First-principles data

crystal, space group, method, remark, enthalpy of mixing ΔH_mix from the P2/m end members CoFePdNi and CoFePtNi [meV/atom]
Co2Fe2PdPtNi2, P2/m, PET-OMat-S (machine-learned potential), -, -0.792
Co4Fe4PdPt3Ni4, C2/m, BEEF-vdW, doubtful: it includes the strain energy of another functional's geometry, -0.295